Calculated properties

| Compound | Space group | Case | Method | Remark | Effective mass of electrons [m₀] | expt. |
|---|---|---|---|---|---|---|
| PbSi$_9$ | I$\bar{4}$ | - | r²SCAN | - | 0.26 | - |
| Pb2HfTiO6 | P4/mmm | at 9 GPa | mBJ | doubtful | 0.93 | - |
| Ta$_3$VO$_{10}$ | Pmm2 | - | GGA-PBE | - | 1.05 | - |
| rutile SnO$_2$ | - | +1% (001) biaxial strain | GLLB-SC | - | 0.23 | unstrained SnO2 (P42/mnm): electron mass 0.3 m_e (density-of-states) |
| Sn2ZrGeS4Se4 | C2, #5 | - | SCAN | - | 0.79 | - |
| In3AlP2As2 | R3m | +0.75% uniaxial strain along [1-100] | GGA-PBE | doubtful: the gap is so narrow that the bands may be inverted | 0.03 | - |
| MgPbSSe | R3m | -2.4% (11$\bar{2}$0) biaxial strain | GGA-PBE | - | 0.27 | - |
| Li$_2$AgAuPd$_2$O$_4$ | Pmm2 | (100)-plane biaxial strain: +2%, cell clamped out of plane | GGA-PBE | doubtful: the gap is so narrow that the bands may be inverted | 0.75 | - |
| LuYO$_3$ | P3m1 | in the LaYO$_3$ lattice | mBJ | - | 1.04 | - |
| Pb$_3$ZrSn$_2$O$_9$ | Pmm2 | - | GGA-PBE | - | 0.38 | - |
| Ge3SiO8 | C2 | +0.8% biaxial strain in the (010) plane | GGA-PBE | - | 0.53 | - |
| ScIn$_2$GaO$_6$ | R3 | - | r²SCAN | - | 0.30 | - |
| BiSb$_3$Te$_6$ | - | 2D sheet, +0.5% equibiaxial in-plane strain | PBEsol+D3(BJ) | - | 0.09 | - |
| cubic perovskite PbSnO3 | Pm-3m | at 6 GPa | MS2 | - | 0.27 | - |
| rhombohedral NaNbO$_3$ | R3c | +0.75% uniaxial strain parallel to [0001] | GGA-PBE | - | 1.09 | - |
| orthorhombic Na4SeSO8 | F222, No. 22 | -3.6% uniaxial deformation along [100], cell otherwise fixed | r²SCAN | - | 0.65 | - |
| CdZnSn2O6 | R3 | R3 order with 54% unlike pairs | GGA-PBE | - | 0.17 | - |
| cubic CsPbBr$_3$ | - | - | GGA-PBEsol | - | 0.19 | - |
| Al$_6$MoO$_{12}$ | R$\bar{3}$ | - | GGA-PBEsol | doubtful | 6.18 | - |
| PtSe$_2$ | - | 2D sheet, uniaxially strained in-plane by +1.2%, normal to a shortest lattice vector | GLLB-SC | doubtful | 0.31 | - |
| Cd2MnTe3 | Cm | +1% uniaxial strain along [010] | LDA | - | 0.13 | - |
| Mg4SnSiO8 | P3m1 | +1.5% uniaxial strain along [0001] | LDA | - | 0.41 | - |
| Cs$_2$PdC$_2$ | P$\bar{3}$m1 | - | r²SCAN | doubtful | 0.47 | - |
| AlAsO4 | P3221 | on the lattice of AlPO4 | rSCAN | - | 0.49 | - |